First-principles data

| crystal | space group | system | functional | remark | result | experiment |
|---|---|---|---|---|---|---|
| tetragonal NiLaSiN | P4/nmm | neutral Si(Ni), 32-atom cell, from the pure elements | vdW-DF2 | doubtful: it includes the strain energy of another functional's geometry | defect formation energy 1.26 eV | - |
| Sc5TiAs6 | C2/m | (010) surface, 5.7 Å film | HSE06 | - | E_vac − E_F 3.71 eV | - |
| tetragonal ZnSe | P4_2/mnm | - | HSE06 | - | theoretical electronic band gap 2.49 eV | ZnSe (zincblende, F-43m): band gap 2.67 eV |
| tetragonal ZrSc2YSb2 | I4mm | - | PBEsol | - | c33 165.7 GPa; c44 44.39 GPa; Poisson's ratio (Voigt–Reuss–Hill average) 0.273; polycrystalline longitudinal elastic wave velocity v_l 4.904 km s⁻¹; aggregate shear-wave velocity V_S 2.740 km s⁻¹; elastic-constant Debye temperature T_D 318.5 K | - |
| Hg3S2Se | Cc | (010) surface, 12.7 Å film | HISS | - | theoretical lowest direct bandgap 1.415 eV | - |
| orthorhombic HfSrO3 | Cmcm | Na(Sr) (8-fold site), 1 in 8 | HSE06 | - | energy of substitution 5.68 eV | - |
| monoclinic Ga2Ge2O7 | C2/m | In(Ge), 1 in 6 | LDA | - | total spin magnetic moment of the cell 0.984 μB; largest on-site spin moment 0.103 μB | - |
| Cu2ZnGeTe4 | I-4 | Br substituting for Te, 1 in 16 | vdW-DF-C09 | doubtful: it includes the strain energy of another functional's geometry | energy of substitution -0.59 eV | - |